When Si: the Si(001) surface with 2 Sn and 2 H added, structure 906c4e is calculated with r2SCAN, the E − E_start is -3.38 eV.